Computed values

| Crystal | Space group | Functional | Result |
|---|---|---|---|
| CsNiRuBr6 | P312 | r²SCAN+U+rVV10 | average volume per atom 33.4 Å³ per atom |
| MnMoF6 | P-1 | r²SCAN+U | average spin moment per Mn atom including induced moments 5 Bohr magnetons; average spin moment per Mo atom including induced moments 2 Bohr magnetons |
| NaLi2PuBr6 | R3 | r²SCAN+rVV10 | site-resolved magnetic moment (Pu) 4.80 Bohr magnetons |
| Rb2U3O8(TeO3)2 | P-1 | r2SCAN meta-GGA | shear modulus G 19.0 GPa; Young's modulus 46.8 GPa; negative ratio of transverse to axial strain 0.23; density 5.96 g/cm³; K 22.1 GPa; Ranganathan–Ostoja-Starzewski anisotropy index 4.0 |